Computed values

According to PBEsol on r²SCAN+rVV10 geometries, a free-standing (-111) film of 6 cation layers cut from monoclinic (P21/c) HfO2 (bare, doped with 1 Ca for Hf and 1 O vacancy per 44 Å² cell, dopants in the outermost cation layer) (remark: the same calculation in r2SCAN+rVV10 missed its lab check) has a segregation energy from the film's middle (negative if favorable) of -2.153 eV per Ca.